Simulation summary

[HSE06] Cs₂RbRhCl₆ (Fm3̄m), +4.5% shear, axes [110] and [001]: calculated Eg = 3.5 eV
[PET-OMat-S+D3(BJ) (machine-learned potential)] Sr2SnI6 (C2/m): cell volume per atom = 43 Å³/atom
[PET-MAD-S 1.6+D3(BJ) (machine-learned potential)] ordered Mg₀.₇₅Zn₀.₂₅S (I4̄2m): cell volume per atom = 22 Å³/atom
[LDA] GaB₃P₂Sb₂ (Cmm2): E_form = 0.2 eV atom⁻¹